{"formula": "BeGaAlO4", "sg": "Pnma", "xc": "r2SCAN meta-GGA", "ρ_calc [g cm⁻³]": 4.70, "energy above the convex hull of competing phases [meV/atom]": -11, "E_coh [eV/atom]": 5.88}
{"formula": "Ag2AsS3", "sg": "Cm", "xc": "r2SCAN meta-GGA", "ρ_calc [g cm⁻³]": 4.79, "energy above the convex hull of competing phases [meV/atom]": 27, "E_coh [eV/atom]": 3.04}
{"formula": "PrFeO4", "sg": "P21/c", "xc": "r2SCAN meta-GGA", "ρ_calc [g cm⁻³]": 6.22}
{"formula": "Ca4La3Mg5Ag6Au5Te7", "sg": "P4mm", "xc": "DFT (PBEsol)", "ρ_calc [g cm⁻³]": 7.37, "energy above the convex hull of competing phases [meV/atom]": 46, "density of states at the Fermi energy [per eV per atom]": 0.28}
{"formula": "ordered Ga0.6Al1.4Se3", "sg": "Cc", "xc": "r2SCAN meta-GGA", "ρ_calc [g cm⁻³]": 4.17, "energy above the convex hull of competing phases [meV/atom]": 2, "E_coh [eV/atom]": 3.78}
{"formula": "Y2WO6 (yttrium oxytungstate)", "sg": "P2/c", "xc": "r²SCAN+rVV10", "ρ_calc [g cm⁻³]": 6.85, "energy above the convex hull of competing phases [meV/atom]": -63, "E_coh [eV/atom]": 7.17, "observed": "Y2WO6 (P21/m): density 6630 kg/m³"}
{"formula": "RuAl3", "sg": "P42/mnm", "xc": "r2SCAN meta-GGA", "ρ_calc [g cm⁻³]": 4.38, "energy above the convex hull of competing phases [meV/atom]": 79, "E_coh [eV/atom]": 4.79}
{"formula": "NiSi3P4", "sg": "Pmc21", "xc": "r2SCAN meta-GGA", "ρ_calc [g cm⁻³]": 3.20, "energy above the convex hull of competing phases [meV/atom]": 5, "E_coh [eV/atom]": 4.32}